First-principles data

The reaction O-H* + SiI4 → O-SiI3* + HI (first ligand exchange) on (101) face of α-cristobalite (SiO<sub>2</sub>) bearing 4.9 single silanols (≡Si–OH) per square nanometre (periodic cell with a 1.63 nm² cross section) was studied in transition-state theory on HSE06-D3(BJ)//r2SCAN+rVV10 (remark: r2SCAN+rVV10 missed its lab check on barriers), where its log_10 k(300 °C) for barrier crossing by the adsorbed reactant (k in s⁻¹) equals 2.3 and its log_10 k(400 °C) for barrier crossing by the adsorbed reactant (k in s⁻¹) equals 3.7.